DFT results

According to transition-state theory on optB88-vdW//r2SCAN+rVV10 (no better than guessing on published processes), the initial uptake of (benzene)(1,3-cyclohexadiene)ruthenium after the inhibitor aniline (100 Pa; a full layer wherever it stays) on bare TiN(100) versus amorphous SiO2 with 4.1 OH per nm² (precursor at 10 Pa) (remark: r2SCAN+rVV10 missed its lab check on sticking probabilities; first steps on ideal surfaces, not a film's selectivity; one patch of a glass that a learned potential made; the limits are for a further step that takes 1 s or no time; the slab has a lower form; this approach missed its lab check on selectivity; uptake on SiO2 may be too low; uptake on TiN(100) may be too low) has a lower limit of log10 of the uptake rate on TiN(100) over that on SiO₂ at 150 °C of -63.0, a lower limit of log10 of the uptake rate on TiN(100) over that on SiO₂ at 250 °C of -51.3, a lower limit of log10 of the uptake rate on TiN(100) over that on SiO₂ at 350 °C of -43.1, an upper end of the estimated range of log10 of the TiN(100)-to-SiO₂ uptake rate ratio at 150 °C of -62.0, an upper end of the estimated range of log10 of the TiN(100)-to-SiO₂ uptake rate ratio at 250 °C of -47.4 and an upper end of the estimated range of log10 of the TiN(100)-to-SiO₂ uptake rate ratio at 350 °C of -37.5.